Crystal & Case & Theory & Remark & Net Nb growth per cycle (100 °C) [atoms/nm²] & Net Si growth per cycle (100 °C) [atoms/nm²] & Net Nb growth per cycle (200 °C) [atoms/nm²] & Net Si growth per cycle (200 °C) [atoms/nm²] & Net Nb growth per cycle (400 °C) [atoms/nm²] & Net Si growth per cycle (400 °C) [atoms/nm²] \\
\hline
thermal ALD cycle Nb(CH$_3$)$_3$Cl$_2$ → purge → SiH$_3$CH$_3$ → purge for NbSi$_2$ on the Si-terminated (10$\bar{1}$2) surface of NbSi$_2$ & doses: 10 Pa for 2 s then 100 Pa for 10 s, with 5 s purges & a mean-field microkinetic model on rev-vdW-DF2 (worse than guessing on published processes) & this model missed its lab check; the model has no sink for the precursor's carbon, so any that stays limits growth; some by-products' volatility is assumed; saturation is unsure, as dense layers rebuild the surface; no growth of NbSi2, with solid C favoured; that may be false, as this functional puts deposition too far uphill & 0.00 & 0.00 & 0.00 & 0.00 & 0.00 & 0.00 \\